Simulation summary

[LAK on r2SCAN geometries] In-Ga-Zn oxide (amorphous, 5:1:6 metal atomic ratio), O atom (bonded to 3 In and 1 Zn at 1.94 to 2.29 Å), sample 1, generated by quenching, no defect introduced (remark: such values missed their lab check; a learned potential made the glass): NQCC C_Q for ¹⁷O = 2.00 MHz
[r2SCAN+rVV10] isolated ZrO2(111) slab of 5 cation planes built from the cubic P-43m phase, 1 HF adsorbed on each surface per 45 Å² cell (remark: not checked against measurements; the film left that phase as it relaxed, and what it became depends on the search): cation layer 1–2 spacing (surface layer = 1, avg. of both sides) = 2.950 angstrom, cation layer 2–3 spacing (surface layer = 1, avg. of both sides) = 2.971 angstrom
[r2SCAN] ZrSi2 (Cmcm, #63), interstitial H (H_i) diffusion, at the top of the highest barrier on the 3D diffusion pathway, 2 Si and 2 Zr neighboring H: Bader charge on H = -0.70 e, V_Bader(H) = 4.8 Å3
[CCSD(T)//ωB97X-D3(BJ)] dissociative electron attachment to gas-phase HCNH yielding H⁻ and HCN, parent molecule: iminomethyl radical (remark: not checked against measurements): thermodynamic threshold energy at 0 K = -0.01 eV
[r2SCAN on HSE06 geometries] baddeleyite-type HfO2, Ni_i center, charge +3, spin 1/2, about C1 symmetry, nucleus: O with 1 Ni at 1.83 Å and 3 Hf at 2.19 to 2.28 Å, 1.83 Å from the atom with the most spin: e²qQ/h for ¹⁷O = -6.06 MHz, Voronoi spin population of the atom = -0.022 electrons
[r2SCAN] amorphous InGaZnO4, O atom (bonded to 1 In, 1 Ga and 2 Zn; 3.28 Å from the defect) at interstitial H (charge -1; as H on metal; nearest metals Zn at 1.7 Å, Zn at 1.8 Å, Ga at 3.0 Å, Ga at 3.0 Å and Zn at 3.2 Å) (remark: not checked against measurements; a learned potential made the glass; usually not the lowest form at this charge; without the cell's charged background, about 0.2 eV higher per unit of positive charge; with the core hole its sign may differ): O 1s binding energy shift in the initial-state approximation, relative to the O mean in the pristine film = 1.01 eV, initial-state contribution to the O 1s binding energy shift, referenced to the same atom with no defect present = -0.12 eV
[rev-vdW-DF2] adsorbed Rh2 cluster on fully passivated Si(100)-(2×1) with one Si–OH and one Si–H bond per dimer and every OH on the same side of the dimer row, best structure found, including reacted configurations (remark: the same calculation in r2SCAN+rVV10 missed its lab check; may include a change of the surface itself; an atom lies within the surface; it reacts with the surface, and a lower structure may well be missing): E_b/n relative to isolated adatoms (positive = attractive) = 0.19 eV
[rev-vdW-DF2] surface reaction HCOOH(ads) → COOH(ads) + H(ads) on Ru(0001) precovered with 1.3 ethylcyclopentadienyl groups per nm², cell cross-section 1.59 nm^2: C–H distance in the transition state, breaking bond = 1.35 angstrom, transition-state imaginary-mode wavenumber with immobile slab atoms, sign dropped = 267 cm⁻¹, net charge on the adsorbate at the saddle point (Bader partitioning) = -0.60 e, ΔZPE‡ (forward) = -0.12 eV
[ωB97M-V//r2SCAN+rVV10 with a CCSD(T) cluster correction] hydroxylated α-cristobalite SiO2(101) surface with a single-silanol density of 4.9 OH/nm², etch step (*O)2(*S)SiF + HF(g) + HF(g) → (*O)(*S)SiF2 + *OH + HF(g) (HF breaking the Si-O back bond, with a second HF as the proton's relay; S in place of one of the site's O neighbours), 1.63 nm^2 surface supercell (remark: not checked against measurements): ΔE_co-ads of the two molecules prior to reaction (negative means binding) = -1.16 eV, reaction energy ΔE = E(separated products) − E(separated reactants) = 0.21 eV, energy of the adsorbed product state with respect to the separated reactants = -0.34 eV
[ωB97M-V//ωB97X-D3(BJ)] reaction PO(OH)2⁺(g) → P(OH)2(g) + O⁺(g) (remark: not checked against measurements): energy change on dissociation at 0 K = 11.11 eV
[r2SCAN] interstitial C at the Σ23 (5 -14 3)/(-5 -13 6) asymmetric GB of bcc Mo, θ = 40.5°, position 78 in the MLIP stability order of 82 sites (most stable = 1), coverage of 0.66 solute atoms per nm² (remark: not checked against measurements): segregation energy vs. lowest-energy bulk site in Mo (E_seg < 0: bound) = -0.16 eV
[ωB97M-V//ωB97X-D3(BJ)] the gas-phase dissociation HCO⁻ → CH⁻ + O (remark: not checked against measurements): energy change on dissociation at 0 K = 7.40 eV
[r2SCAN+rVV10] proton bound to O at the 180° domain wall on (100) in tetragonal BaTiO3, a and b fixed to the SrTiO3 lattice, q = +1, defect site (0.5, 0, 0.5) in the paraelectric reference cell, 65 Å² of wall per defect: minimum bond length at H in the minimum-energy configuration at the domain wall = 0.97 angstrom, AIM charge of H (Bader partitioning) at its optimal site at the domain wall = 0.55 e, d_min(H) in the preferred domain = 0.97 angstrom, H Bader charge in the more stable domain = 0.55 e
[rev-vdW-DF2] CH on the Si/Ti-terminated C54 TiSi2(131) surface (a < b < c setting): net atoms-in-molecules (AIM) charge of the adsorbate = -1.83 e, adsorbate-induced work function change, one adsorbate per 1.11 nm² = -0.11 eV, highest adsorbate normal-mode frequency (harmonic approximation) = 2982 cm⁻¹
[r2SCAN-D4/SMD//B3LYP-D4] aqueous oxidation of the Si-Si bond of Si(OSiH3)(SiH3)2-SiH3 (a cluster model of silicon under its native oxide) by HO2⁻, stepwise oxidative pathway, 1 M etchant, 3 added explicit waters (remark: this method missed its lab check; in ωB97M-V/SMD it lies below a neighboring minimum, so is no barrier from that side): free energy of the Si–O bond-forming transition state TS1 relative to the isolated reactants at 25 °C = 16.5 kJ/mol
[scalar-relativistic r2SCAN] isolated Cl⁰–Pt⁰ atom pair, lowest electronic state found, relative to the separated-atom limit (remark: not checked against measurements): interaction energy at a separation of 0.7 Å = 602.0 eV, interaction energy at a separation of 0.8 Å = 360.5 eV, interaction energy at a separation of 0.9 Å = 217.5 eV
[r2SCAN+rVV10] β-Si3N4(0001) with 6.0 NH2/nm² and 6.0 NH/nm², band of the rock of CH3 bonded to N (the 2nd highest in wavenumber of 4 such; one mode per cell) at the reacting site after the step N-H* + SiMe3(NMe2) → N-SiMe2(NMe2)* + CH4, supercell cross-section 1.5 nm² (remark: not checked against measurements; the product may have lower forms): absolute IR intensity A per cell (E-field perpendicular to the surface) = 1.9 km/mol
[r2SCAN] N_O in amorphous In-Ga-Zn-O (In:Ga:Zn = 1:2:1), charge +1, as N bonded to an O, with O bonded to Zn at 1.91 Å, and N bonded to Ga at 1.95 Å, Ga at 1.97 Å, Ga at 1.98 Å (remark: a learned potential made the glass): O–N bond distance = 1.477 angstrom, ω_max of the defect (harmonic, host fixed) = 854 cm⁻¹, Bader partial charge on that oxygen = -0.81 e, Bader partial charge on that nitrogen = -0.95 e
[PBEsol] O solute at the Σ5(210)[001] STGB in fcc Cu, solute coverage of one atom per 0.86 nm² (remark: the same calculation in r2SCAN missed its lab check): lowest segregation energy, referenced to an interstitial site in bulk Cu (negative values favour segregation) = -1.17 eV
[r2SCAN] AlN (P6_3mc, #186), ordered As-for-N substitution (1 per 8 N sites), wurtzite, charge-neutral Al8N7As supercell, space group P3m1, uniaxial tension along [0001], other stress components relaxed: transverse strain perpendicular to the loading direction and to [2-1-10] at 1% tensile strain = -0.2 %, transverse strain perpendicular to the loading direction and to [2-1-10] at 2.5% tensile strain = -0.4 %, transverse strain perpendicular to the loading direction and to [2-1-10] at 5% tensile strain = -0.8 %, transverse strain perpendicular to the loading direction and to [2-1-10] at 7.5% tensile strain = -1.1 %, transverse strain perpendicular to the loading direction and to [2-1-10] at 8.8% tensile strain = -1.3 %, transverse strain perpendicular to the loading direction and to [2-1-10] at 10% tensile strain = -1.4 %
[r2SCAN] bixbyite In2O3, Ga_In-C_O, net charge +2, at the In lattice position having 6 O atoms 2.13 to 2.23 Å away (remark: such values missed their lab check): initial-state O 1s BE shift vs. pristine bulk (one atom, 3.7 Å from defect center) = 0.95 eV, initial-state O 1s BE shift vs. pristine bulk (one atom, 4.0 Å from defect center) = 0.59 eV
[scalar-relativistic r2SCAN] isolated Sb⁰–Lu⁰ atom pair, most stable electronic state found, plus sign indicates excess positive charge on the Lu side: dipole at 0.4 Å internuclear separation = 3.08 D, dipole at 0.45 Å internuclear separation = 1.75 D, dipole at 0.5 Å internuclear separation = 3.80 D, dipole at 0.6 Å internuclear separation = 5.24 D, dipole at 0.7 Å internuclear separation = 5.13 D, dipole at 0.8 Å internuclear separation = 5.87 D
[rev-vdW-DF2//r2SCAN+rVV10] otherwise H-saturated Ge(001)(2×1), reaction SiH3* + H* → SiH2* + H2(g) (elimination from an adsorbed fragment; the group's H leaves with the other site's H) at the two atoms of one dimer (Ge-SiH3 and Ge-H), periodic surface cell, 2.56 nm² (remark: not checked against measurements): reaction energy to separated products at the most favorable site found = 1.08 eV
[LDA on r2SCAN+rVV10 geometries] polar orthorhombic HfO2(111) thin film (space group Pca2_1) with vanadium-terminated VN(111) top and bottom electrodes shorted together, thickness: 6 cation planes, electrodes: VN (B1) strained to the film, model: abrupt single-domain, P reference: cubic fluorite (remark: not checked against measurements; the electrode is strained by up to 7.3%; an electrode reconstructed): internal electric field along the film normal (positive along the polarization) = 0.9 MV/cm